The reaction TiCl4 → TiCl3* + Cl* (dissociative adsorption) on bare AlN(10-10) (0.93 nm² cell) was studied in RPBE//r²SCAN+rVV10 (remark: r2SCAN+rVV10 missed its lab check on barriers; other bonds change too; the saddle covers only part of the step), where its forward barrier from the beginning of the reaction path equals 1.02 eV, its ETS − E(separated reactants) equals -1.86 eV and its reverse barrier height Eb,rev equals 0.68 eV.